Computed values

Within mBEEF, the neutral oxygen interstitial in Ag1 In1 Zr2 (P4/mmm, no. 123) (supercell size: 32 atoms) is found to have an electronic DOS in a window of about ±0.4 eV centered on the Fermi energy of 0.728 states/eV per atom. Ag2 Cu1 In1 (C2/m, no. 12) was studied in r2SCAN+D3(BJ)-ATM, where its electronic DOS in a window of about ±0.4 eV centered on the Fermi energy equals 0.286 states/eV per atom.